| formula | case | method | remark | O 1s binding energy shift without final-state effects, relative to the O average in the defect-free film [eV] | initial-state chemical shift of the O 1s XPS binding energy from the same atom's defect-free value [eV] |
|---|---|---|---|---|---|
| a-InGaZnO4 | O atom (bonded to 3 In and 1 Zn; to 2 In and 2 Zn without the defect; 2.27 Å from the defect) at an O vacancy (charge 0; the missing O was bonded to 2 In and 2 Zn; nearest metals In at 1.4 Å, Zn at 1.8 Å, In at 2.4 Å, Zn at 2.8 Å and In at 3.8 Å) | DFT (r2SCAN) | not checked against measurements; a learned potential made the glass; with the core hole its sign may differ | -0.34 | 0.05 |